First-principles data

When Bi₂Ti₂O₇(120) surface in No. 76 is calculated with DFT-r2SCAN, the surface energy is 0.78 J/m2.
We ran r2SCAN+rVV10 on MgBe₄Se₅(10-2) surface in No. 4 and found that its surface energy is 0.59 J/m2.
We ran DFT-r2SCAN on RhGa₃(212) surface in No. 136 and found that its surface energy is 1.01 J/m2.
When the (102) surface of BaZnBr4 in Pnna is calculated with DFT-r2SCAN, the surface energy is 0.21 J/m2.
We ran DFT-r2SCAN on the (110) surface of MgSnN2 in Pna21 (remark: may be polar) and found that its surface energy is 1.84 J/m2.
We ran DFT-r2SCAN on rutile SnO₂(110) surface and found that its surface energy is 1.35 J/m2.
We ran r2SCAN+rVV10 on the (120) surface of Si(SeO3)2 in P42/m and found that its surface energy is 0.11 J/m2.
We ran DFT-r2SCAN on CoMn₂N₃(01-12) surface in No. 164 and found that its surface energy is 2.27 J/m2.
We ran DFT-r2SCAN on WMo₂Tc₃Al(110) surface in No. 129 and found that its surface energy is 2.77 J/m2.
We ran r2SCAN+rVV10 on the (130) surface of alpha-NbO2 in I41/a and found that its surface energy is 1.51 J/m2.
We ran r2SCAN+rVV10 on InAl₄BiSb₄(11-20) surface in No. 160 and found that its surface energy is 0.64 J/m2.
When Ir₂Si₃Te₃(10-14) surface in No. 148 is calculated with r2SCAN+rVV10, the surface energy is 1.25 J/m2.
We ran DFT-r2SCAN on Ca₂LaTaO₆(1-10) surface in No. 2 and found that its surface energy is 1.21 J/m2.
When YMoN₂(104) surface in No. 62 is calculated with DFT-r2SCAN, the surface energy is 1.97 J/m2.
When TaIrSi(111) surface in No. 216 is calculated with r2SCAN+rVV10 (remark: may be polar), the surface energy is 2.64 J/m2.
We ran r2SCAN+rVV10 on CuHg₃GaTe₅(010) surface in No. 20 and found that its surface energy is 0.27 J/m2.